DFT results

crystal; symmetry; system; theory; remark; result
hydrogen interstitial close to the amorphous HfO2/amorphous SiO2 interface; -; within amorphous HfO2, 0.8 Å off interface 1, attached to 1 O in charge state q = +1, to 2 Hf in charge state q = -1; HSE; "one site in one model; this method missed its lab check"; "transition level above valence band of amorphous HfO2 (+1/-1) 3.65 eV; transition level below conduction band of amorphous HfO2 (+1/-1) 1.90 eV; transition level above valence band of amorphous SiO2 (+1/-1) 4.48 eV; transition level below conduction band of amorphous SiO2 (+1/-1) 3.00 eV"
C replacing O, plus added H, near the interface of an amorphous HfO2 layer on amorphous InGaZnO4; -; 3.1 Å from interface 1 on the amorphous InGaZnO4 side; r²SCAN; "one site in one model; one charge is only metastable; the glass itself may hold the carrier; its depth differs with its charge; the same calculation in HSE06 missed its lab check"; transition level above valence band of amorphous InGaZnO4 (+1/0) 2.48 eV
non-crystalline Ga-Zn oxide of metal composition Ga:Zn = 2:1; -; "Ga atom (with a share of the trapped electrons; neighbours O at 1.91, 1.96 and 1.99 Å; nearest metal Zn at 2.46 Å; 1.59 Å from the defect) at an O vacancy (charge 0; the missing O was bonded to 2 Ga and 1 Zn; nearest metals Ga at 1.6 Å, Zn at 1.8 Å, Ga at 2.3 Å, Ga at 2.5 Å and Zn at 3.4 Å)"; LAK ΔSCF on r2SCAN geometries; "not checked against measurements; a learned potential made the glass"; core-level Ga 2p binding-energy shift (relative to its element's mean in the defect-free film) -0.66 eV
tetragonal dititanium nitride; P4_2/mnm, No. 136; Fe diffusion via vacancies, replacing titanium, with a titanium-site vacancy as its partner; optB86b-vdW on r2SCAN geometries; not checked against measurements; solute-vacancy binding energy (positive if they attract) 0.46 eV
cubic indium phosphide; F-43m, No. 216; struck P lattice atom, PKA coordinated by 4 In, 144-atom supercell, 0 K, recoil direction [-0.2 -1 -0.57], 29° from the direction to a bonded neighbor, impact parameter 1.2 Å with the In atom 2.2 Å ahead, single trajectory, PKA energy 14.3 eV; RPBE on r2SCAN geometries; not checked against measurements; potential energy over the perfect crystal's (at the trajectory's highest frame) 11.33 eV
a Ge dangling bond (backed by three Ge) near the interface of SiO2 on Ge(001); -; 1.1 Å into the Ge from interface 2, total charge 0, reaction: Ge-H → bare Ge + H in a nearby bond; HISS; "one path at one site in one model; not checked against measurements"; forward barrier 2.29 eV
sinoite (disilicon dinitride oxide); -; B-for-Si substitution paired with antisite N on the O sublattice (B_Si–N_O), most stable configuration of each charge state; r²SCAN; "the supercell may bias an open shell's anisotropy; not checked against measurements"; "slope of the formation energy with tensile biaxial strain in the (001) plane (charge -1, Fermi level at the valence band top) 26 meV/%; slope of the formation energy with tensile strain under uniaxial stress along [100] (charge -1, Fermi level at the valence band top) -6 meV/%"
reaction Ru(C6H6)(chd)* + O* → Ru(cyclo[CCHCHCHCHCH])(chd)* + OH* on Ru(10-15) precovered with 5.9 O per nm²; -; 1.69 nm² cell, chd: 1,3-cyclohexadiene; RPBE//rev-vdW-DF2; "the layer rearranges into a higher form than its reference, and a lower one may exist; an adsorbate's ring lies on the surface, and has nearly left its metal; the search may have missed a lower arrangement of the layer"; activation barrier from the separately adsorbed reactants 1.31 eV
alpha-alumina; R-3c, No. 167; La-for-Al substitution paired with an O vacancy defect (La_Al–Vac_O), overall spin moment 0 μB when the defect charge is +2, 1 μB when it is +1, metastable arrangement when it is +2; r²SCAN; such values missed their lab check; "relaxation energy (charge +2, from the geometry of charge +1) 1.42 eV; Huang Rhys factor (charge +2, from the geometry of charge +1) 29; effective phonon energy (charge +2, along the +2/+1 configuration coordinate) 40 meV; relaxation energy (charge +1, from the geometry of charge +2) 1.43 eV; Huang Rhys factor (charge +1, from the geometry of charge +2) 29; effective phonon energy (charge +1, along the +2/+1 configuration coordinate) 41 meV"
bare (110) surface of InAs; -; etch step CHF3(g) → CHF2 (on 1 As) + F (on 1 In) (CHF3 breaking its C-F bond), 1.57 nm² surface cell; transition-state theory on rev-vdW-DF2//r2SCAN+rVV10; not checked against measurements; "log10 of the rate of crossing the barrier in s⁻¹ (from the gas at 1 Torr, per free site, 25 °C) -15.5; log10 of the rate of crossing the barrier in s⁻¹ (from the gas at 1 Torr, per free site, 250 °C) -8.1; log10 of the rate of crossing the barrier in s⁻¹ (from the gas at 1 Torr, per free site, 600 °C) -3.9; log10 of the rate constant of crossing the barrier in s⁻¹ (from the adsorbed state, 25 °C) -8.6; log10 of the rate constant of crossing the barrier in s⁻¹ (from the adsorbed state, 250 °C) 0.1"
Si–Ge bond cleavage in SiH3-GeH3 (SiGe cluster model) by OH⁻ and N(CH3)4⁺ in aqueous solution; -; reactants plus 3 explicit H2O, preformed etchant complex conc. 1 M, associative mechanism; LC-ωPBE-D3(BJ)/SMD//B3LYP-D4; "this method missed its lab check; no saddle was found, so a constrained structure stands in for it; in ωB97M-V/SMD it lies below a neighboring minimum, so is no barrier from that side"; Gibbs energy of the second transition state relative to the separated reactants (Si-Ge breaks, 25 °C) 37.7 kJ/mol
amorphous In-Zn oxide (In:Zn = 1:3); -; "O atom (bonded to 4 Zn; 3.98 Å from the defect) at an O vacancy holding one H (charge +1; as H on metal; the missing O was bonded to 3 In and 1 Zn; nearest metals In at 2.0 Å, In at 2.3 Å, Zn at 2.6 Å, In at 2.7 Å and In at 3.6 Å)"; r²SCAN; "not checked against measurements; a learned potential made the glass; without the cell's charged background, about 0.2 eV higher per unit of positive charge; with the core hole its sign may differ"; "initial-state O 1s binding-energy shift (relative to its element's mean in the defect-free film) 0.11 eV; initial-state O 1s binding-energy shift (relative to the same atom without the defect) 0.35 eV"
cubic iridium; Fm-3m, No. 225; Cd diffusion via vacancies, replacing iridium, with an iridium-site vacancy as its partner; optB86b-vdW on r2SCAN geometries; not checked against measurements; "migration barrier (in all three dimensions) 2.51 eV; top of the highest hop in which the guest moves (above the lowest guest-vacancy pair) 0.83 eV; solute-vacancy binding energy (positive if they attract) 0.25 eV"
cubic AlOs; Pm-3m, No. 221; freestanding [100]-oriented nanowire, 0.96 nm in diameter,, modeled as a periodic Al8Os8 cell of 16 atoms; r²SCAN; partly reconstructed from the ideal cut; density of states at the Fermi level 0.801 states/(eV atom)
a-In–Ga–Zn–O with cation ratio In:Ga:Zn = 2:3:1; -; "Ga atom (bonded to 4 O; 2.61 Å from the defect) at interstitial H (charge +1; as a hydroxyl; nearest metals Zn at 2.3 Å, Ga at 2.6 Å, In at 2.6 Å, In at 2.7 Å and Ga at 2.9 Å)"; LAK on r2SCAN geometries; "such values missed their lab check; a learned potential made the glass"; quadrupole coupling C_Q of ⁷¹Ga 15.1 MHz
HZO; Pc, No. 7; N-for-O substitution paired with a N-for-O substitution (N_O–N_O), polar orthorhombic phase, Hf and Zr in alternate (001) planes, charge +1, spin 1/2, on the O site with 1 Hf and 2 Zr at a mean 2.11 Å and the O site with 1 Hf and 2 Zr at a mean 2.11 Å, about C1 symmetry, nucleus: Zr with 5 O at 2.05 to 2.22 Å and 2 N at 2.06 to 2.20 Å, 2.06 Å from the atom with the most spin; r2SCAN on HSE06 geometries; -; "quadrupole coupling eQVzz/h of ⁹¹Zr 53.4 MHz; net spin on the atom (in its Voronoi cell) -0.002 electrons"
a-In–Ga–Zn–O with cation ratio In:Ga:Zn = 5:1:3; -; "O atom (bonded to 1 In, 1 Ga and 2 Zn; 2.79 Å from the defect) at an O vacancy (charge 0; the missing O was bonded to 2 In and 2 Zn; nearest metals Zn at 1.5 Å, In at 1.9 Å, In at 2.0 Å, Zn at 2.9 Å and Zn at 3.5 Å)"; r²SCAN; "not checked against measurements; a learned potential made the glass; the structure isn't a minimum in HSE06; with the core hole its sign may differ"; "initial-state O 1s binding-energy shift (relative to its element's mean in the defect-free film) 0.41 eV; initial-state O 1s binding-energy shift (relative to the same atom without the defect) 0.13 eV"
SiHCl3-adsorbed slab of hydroxylated β-Ga2O3(010) with 5.8 terminal OH and 5.8 bridging OH per nm²; -; associative (non-dissociative) adsorption at 0.73 nm⁻²; r2SCAN+rVV10; "at best metastable, as a reacted form is lower in r2SCAN+rVV10; a bond of the surface opens"; "net Bader charge on the adsorbate 0.21 e; vacuum level shift on adsorption 0.44 eV"
otherwise clean GaP(110); -; reaction C2H5* + H* → C2H6(g) (recombinative desorption) at two top atoms that face each other across a trough (Ga-C2H5 and P-H), 1.25 nm² cell; r2SCAN+rVV10; -; "C-H distance at the transition state (a bond that the reaction forms) 1.49 Å; Ga-C distance at the transition state (a bond that the reaction breaks) 2.19 Å; P-H distance at the transition state (a bond that the reaction breaks) 1.72 Å; lower bound on the transition state's imaginary frequency 1256 cm-1"
S-covered W(110) at a coverage of 4.7 S atoms/nm², starting from the clean surface; -; reaction S(g) → S(surface), 0.85 nm² surface cell; RPBE//r2SCAN+rVV10; r2SCAN+rVV10 missed its lab check; mean reaction energy (from zero up to this coverage) -5.68 eV
the aqueous equilibrium [GaBr(H2O)5]²⁺ + Br⁻ ⇌ [GaBr2(H2O)4]⁺ + H2O; -; -; ωB97M-V/C-PCM//B3LYP-D4 with no outer waters; the same calculation in ωB97M-V/SMD missed its lab check; log10 of the binding constant at 25 °C 7.8
otherwise hydrogen-terminated Si(110) surface; -; band of the Si-H stretch of SiH bonded to three Si (2 modes per cell) beside the reacting site before the step Ge2H6(g) → GeH3* + GeH3* (at two bonded surface atoms (bare Ge and bare Ge)), cell area 1.3 nm²; r2SCAN+rVV10; not checked against measurements; infrared intensity (per cell, field normal to the surface) 21 km/mol
tetragonal ZnMgSe2; P-4m2, No. 115; vanadium-for-Zn substitution, alloy with ordered site occupancies; r2SCAN+rVV10; -; "distance from the V atom to its nearest neighbour, Se (charge +1) 2.46 Å; displacement of the V atom from the lattice site (charge +1) 0.00 Å; distance from the V atom to its nearest neighbour, Se (charge 0) 2.54 Å; displacement of the V atom from the lattice site (charge 0) 0.15 Å"
perovskite SrHfO3 with 6 Hf replaced by Sn in a supercell of 8 formula units; -; monodomain at 0 K and constant strain, one unstressed quasi-random configuration, SG P-1, pseudocubic lattice parameters a ≤ b ≤ c; DFT-LDA; not checked against measurements; "permittivity between fields of ±1 MV/cm (along a) 18.5; polarization induced by 1 MV/cm (along a) 1.55 μC/cm²; energy density stored at 1 MV/cm (along a) 0.77 J/cm³"
reaction Co(acac)2(g) + 2 SiH3N(CH3)2(g) → CoSi2(s) + 6/5 CH2CCCCH2(g) + 2 CH3NCH2(g) + 4 CO(g) + 43/5 H2(g); -; acac: acetylacetonate; optB88-vdW//rev-vdW-DF2; this method missed its lab check, putting depositions too far uphill; "electronic reaction energy 11.87 eV; reaction free energy with each gas at 1 bar (200 °C) 1.58 eV; reaction free energy with each gas at 1 bar (300 °C) -0.18 eV; reaction free energy with each gas at 1 bar (400 °C) -1.95 eV"
reactant complex of the gas-phase ligand exchange Mo(CH2CHCH2)Cp(CO)2 + Al(CH3)3 → Mo(CH3)Cp(CO)2 + Al(CH2CHCH2)(CH3)2; -; spin-zero state; PBE0-D3(BJ)//ωB97X-D3(BJ); not checked against measurements; enthalpy at 298 K relative to the separated reactants -26.6 kJ/mol
gas-phase ligand-exchange reaction VOCl3 + SiH(CH3)3 → VH(O)Cl2 + SiCl(CH3)3; -; -; ωB97X-D3(BJ); -; "activation entropy at 298 K and 1 bar (from separated reactants, singlet path) -169.8 J/(mol K); zero-point contribution to the activation enthalpy (from separated reactants, singlet path) 3.5 kJ/mol"
acid dissociation [Bi(C2H7O7P2)(H2O)7]²⁺ ⇌ [Bi(C2H6O7P2)(H2O)6]⁺ + H2O + H⁺ in water; -; ligand, in any protonation state: 1-hydroxyethane-1,1-diphosphonate; ωB97M-V/SMD//B3LYP-D4 with no outer waters and a literature proton hydration energy; "this method missed its lab check; the method's mean absolute error on like measurements is 4.1 log units"; "pKa at 25 °C -6.4; standard Gibbs energy of reaction at 25 °C -36.7 kJ/mol"
Si(OEt)4 adsorbed on GaN(0001), with OH on three in four of the top Ga atoms and H2O on the rest; -; associative (non-dissociative) adsorption at 0.95 nm⁻²; HSE06-D3//r2SCAN+rVV10; "not checked against measurements; the slab has an unscreened polarization field; the surface is metastable, as it has a lower form"; adsorption energy (negative if bound) -1.03 eV
amorphous Ga-Zn oxide (Ga:Zn = 1:2); -; "O atom (bonded to 4 Zn; 3.19 Å from the defect) at interstitial H (charge -1; as a hydroxyl; nearest metals Ga at 2.4 Å, Zn at 2.5 Å, Zn at 2.5 Å, Zn at 2.7 Å and Zn at 2.7 Å)"; r²SCAN; "not checked against measurements; a learned potential made the glass; metals trap two of the electrons, and in HSE06 such forms are almost never as stable as charge +1; includes a lasting rearrangement of the glass; without the cell's charged background, about 0.2 eV higher per unit of positive charge; with the core hole its sign may differ"; "initial-state O 1s binding-energy shift (relative to its element's mean in the defect-free film) -0.28 eV; initial-state O 1s binding-energy shift (relative to the same atom without the defect) -0.15 eV"
fluorinated monoclinic HfO2(-111), with 18.3 F per nm²; -; one impact of a neutral 75 eV Ar atom, incident along the normal, aimed at a point 0.1 Å from the middle of the widest gap between the top atoms, on a line that passes 1.73 Å from F 1.0 Å above the top and 1.85 Å from F 0.3 Å above the top, slab at 0 K, depths below the host's highest atom, negative above it; r2SCAN molecular dynamics; one trajectory, not a mean; kinetic energy of the slab (at 483.7 fs) 10.28 eV
a-In–Ga–Zn–O with cation ratio In:Ga:Zn = 3:2:1; -; "Zn atom (neighbours O at 1.97, 1.99 and 2.00 Å; H at 1.71 Å; nearest metal Ga at 3.06 Å; 1.71 Å from the defect) at interstitial H (charge -1; as H on metal; nearest metals Zn at 1.7 Å, In at 1.8 Å, In at 2.6 Å, In at 3.3 Å and Ga at 3.7 Å)"; r²SCAN; "such values missed their lab check; a learned potential made the glass; usually not the lowest form at this charge; the sign means little, as η is near 1"; "quadrupole coupling C_Q of ⁶⁷Zn -9.7 MHz; field-gradient asymmetry η 0.92"